First-principles data

atom of chlorine bound to the silicon-terminated (101̄2) face of NbSi₂ already covered with 13.7 fluorine atoms per square nanometer, in-plane cell area 1.53 nm²; rev-vdW-DF2 (remark: the surface itself rearranges; may include a further rebuilding of the surface); minimum bond length from adsorbed-species chlorine to surface silicon: 2.17 Å